Calculated properties

| Formula | Space group | Case | experimental value | Functional | Result |
|---|---|---|---|---|---|
| Cu2LiNi | P4/mmm | constrained to the NiCu2Zn lattice | - | r²SCAN | electronic DOS in a window of about ±0.2 eV centered on the Fermi energy 0.458 states/eV per atom; mean magnitude of the group velocity on the Fermi surface 5.072 10⁵ m/s; largest on-site spin moment 0.000 μB |
| Ag5CdPb2 | Pmm2 | - | - | GGA-PBEsol | electronic DOS in a window of about ±0.2 eV centered on the Fermi energy 0.277 states/eV per atom |
| fcc Au | - | pressure: 4 GPa | Au (Fm-3m) at ambient pressure: plasma energy 8.89 eV (Drude fit to optical data) | GGA-PBEsol | electronic DOS in a window of about ±0.2 eV centered on the Fermi energy 0.279 states/eV per atom; mean magnitude of the group velocity on the Fermi surface 13.49 10⁵ m/s; ħω_p (directional average) 9.046 eV; directionally averaged resistivity–mean free path product 8.227 10⁻¹⁶ Ω m² |
| Fe3Ni | Pm-3m | constrained to the Fe3Pt lattice | - | r2SCAN+rVV10 | electronic DOS in a window of about ±0.2 eV centered on the Fermi energy 1.071 states/eV per atom; mean magnitude of the group velocity on the Fermi surface 2.855 10⁵ m/s; DOS spin polarization near EF -70.51 %; largest on-site spin moment 2.946 μB |
| C3HfNbTa | P3m1 | - | - | GGA-PBEsol | electronic DOS in a window of about ±0.2 eV centered on the Fermi energy 0.281 states/eV per atom |
| InTe4V | P2/m | ε_biax = +2.25% in the (001) plane | - | PBE+D3(BJ) | electronic DOS in a window of about ±0.2 eV centered on the Fermi energy 0.756 states/eV per atom; DOS spin polarization near EF 19.66 %; largest on-site spin moment 0.999 μB; energy difference ΔE with respect to the unstrained lattice 4.307 meV/atom; mean biaxial stress (tension positive) 1.173 GPa |
| GaLiO6Ti2 | P4/mmm | - | - | GGA-PBEsol | electronic DOS in a window of about ±0.2 eV centered on the Fermi energy 0.342 states/eV per atom |
| AgCu2In | Pm | - | - | revPBE+D3(BJ) | electronic DOS in a window of about ±0.2 eV centered on the Fermi energy 0.323 states/eV per atom |